DFT results

tetragonal CsMgAgTe2 [I-4m2, No. 119] | DFT (LDA) | CBM effective mass 0.16 m_e
tetragonal Zr2CuHg [P4/mmm, No. 123] | PET-OMat-S (machine-learned potential) | K0 105 GPa
Y2OsAgC [P4/mmm] | rSCAN | calculated bandgap 0.00 eV
hexagonal HgScAu2Si2 [P-6m2, No. 187], (0001) biaxial strain, ε∥ = +4.5%, ε⊥ = 0 | DFT (r2SCAN) | lowest optical phonon frequency at Γ (imaginary shown as negative) 24.81 cm⁻¹
Ca3In2O6 [I4/mmm], at 6 GPa | DFT (LDA) | volume per atom 13.5 Å³ per atom
rhombohedral SrMgSSe [R3m, No. 160] | DFT (r2SCAN) | calculated bandgap 2.93 eV
tetragonal Pt2AgAu5 [I4/mmm, No. 139] | TM | density of states N(E) averaged over approximately EF ± 0.4 eV 0.425 states/eV per atom
rhombohedral Mg3Zn4S7 [R3m, No. 160] | DFT (r2SCAN) | volume per atom 20.8 Å³ per atom